First-principles data

formula & space group & case & functional & remark & result \\
\hline
WTi3Mo2C6 & C2/m & neutral Ti vacancy (site 2 of 2), 36-atom cell & hybrid DFT (HSE06) & - & density of states within about 0.4 eV of the Fermi level 0.236 states/eV per atom \\
Ca2CuGa3Al4 intermetallic & No. 21 & Ga-site In (InGa) (5-fold site), 1 in 9 & GAM & - & density of states within about 0.4 eV of the Fermi level 0.318 states/eV per atom \\
Ca3Pd2Ag7 & C2/m & - & HISS & - & density of states within about 0.4 eV of the Fermi level 0.314 states/eV per atom \\
NbAgGa2 intermetallic & No. 123 & Ga-site Ge (GeGa), 1 in 16 & DFT (r2SCAN) & - & density of states within about 0.4 eV of the Fermi level 0.306 states/eV per atom \\
Zr2TiMo3N6 & P312 & P substituting for N, 1 in 18 & DFT-PBEsol & - & density of states within about 0.4 eV of the Fermi level 0.342 states/eV per atom \\
TaCuGa2 intermetallic & No. 123 & Ga-site Hg (HgGa), 1 in 16 & hybrid DFT (HSE06) & - & density of states within about 0.4 eV of the Fermi level 0.181 states/eV per atom \\
Fe2IrRh3Pt3 intermetallic & No. 8 & - & DFT (LDA) & not the ground state & density of states within about 0.4 eV of the Fermi level 1.276 states/eV per atom; spin polarisation near the Fermi level 3.72 %; largest spin moment on one atom 2.615 μB \\
Ti5Sn3 intermetallic & No. 193 & Ti-site Rh (RhTi) (8-fold site), 1 in 20 & BLYP & - & density of states within about 0.4 eV of the Fermi level 1.001 states/eV per atom \\
molybdenum ruthenium germanide MoRu3Ge4 & No. 146 & - & LAK & - & density of states within about 0.4 eV of the Fermi level 0.582 states/eV per atom \\
Sc8Pt4Cu2ZnCd & P2/m & - & rev-vdW-DF2 & - & density of states within about 0.4 eV of the Fermi level 0.683 states/eV per atom \\
MgSc6In intermetallic & No. 123 & Sc-site Cd (CdSc) (next to 2 In, 2 Mg and 8 Sc), 1 in 24 & DFT (r2SCAN) & - & density of states within about 0.4 eV of the Fermi level 1.332 states/eV per atom \\
scandium palladium silicide Sc5Pd4Si6 & No. 12 & Sc-site W (WSc) (12-fold site), 1 in 10 & DFT (r2SCAN) & - & density of states within about 0.4 eV of the Fermi level 0.383 states/eV per atom \\